Calculated properties

## Sn2GeSTe2 (P3m1)
PBEsol results
volume per atom: 26.9 Å³/atom

## ordered Sc0.5In0.5N (R-3m), 6 GPa
r2SCAN results
ΔV/V0: -2.796 %

## Na6OTe2 (P-3m1)
r2SCAN results
static dielectric constant ε0: 11.3

## Y2O2S (C2/c)
r2SCAN results
volume per atom: 17.0 Å³/atom

## SnPb4Se2Te3 (R3m)
LDA results
calculated E_gap: 0.22 eV

## YBiSbInO6 (R3), 2 GPa
PBEsol results
volume per atom: 14.7 Å³/atom

## Al2Ga3P2Sb3 (R3m)
MS0 results
remark: doubtful
electron band mass: 0.20 m_e

## Al2ScN3 (I-4m2)
PET-OMAD-S (machine-learned potential) results
lowest zone-centre optic mode frequency (negative when imaginary): 210.1 cm^-1
average lattice thermal conductivity at 300 K: 100.8 W/(m K)
300 K lattice thermal conductivity (LTC) transverse to the c axis: 123.6 W/(m K)
mean phonon thermal conductivity κph at 300 K, excluding phonon-isotope scattering: 100.9 W/(m K)

## CrS2 (Pa-3)
PBEsol results
lowest zone-centre optic mode frequency (negative when imaginary): 144.1 cm^-1

## CaSr2Ra3Se3Te3 (Cm)
AM05 results
volume per atom: 36.9 Å³/atom

## SnGaAg (Fmmm)
r2SCAN results
volume per atom: 21.2 Å³/atom

## Ru4Sr2Ge2AsP (Amm2), +2% biaxial strain parallel to (100)
r2SCAN results
volume per atom: 19.5 Å³/atom